Calculated properties

| crystal | symmetry | theory | G [GPa] | Young's modulus (Y) [GPa] | experiment |
|---|---|---|---|---|---|
| K2SbAsS4 | No. 7 | r²SCAN | 8 | 21 | - |
| YMnGa | Imma | r²SCAN | 51 | 123 | - |
| Cs4Hf3O7(O2) | No. 2 | r²SCAN | 19 | 49 | - |
| Cs2LiCu5Se6 | No. 115 | r²SCAN | 9 | 23 | - |
| Li2Pt3 | P63/mmc | r²SCAN | 59 | 156 | - |
| Hf2S | No. 194 | r²SCAN | 82 | 205 | - |
| GaS | R3m | r²SCAN | 17 | 42 | - |
| GeSeS | No. 59 | r2SCAN+D4 | 16 | 41 | - |
| wurtzite BeO | No. 186 | r2SCAN+rVV10 | 167 | 403 | shear modulus 159 GPa, Young's modulus 386 GPa (298 K) |
| AgInTeSe | No. 33 | r2SCAN+rVV10 | 13 | 36 | - |
| TaVO5 | Cc | r2SCAN+U | 73 | 183 | - |
| Pr2ZnGe4 | Pnma | GGA-PBEsol | 46 | 116 | - |
| Te2Se | No. 5 | r2SCAN+D3 | 14 | 35 | - |
| Y2Zr3Ru2 | No. 15 | r²SCAN | 26 | 71 | - |
| K3Tc4O12 | No. 229 | r2SCAN+rVV10 | 131 | 328 | - |
| wolframite-type MgWO4 | - | r²SCAN | 67 | 175 | - |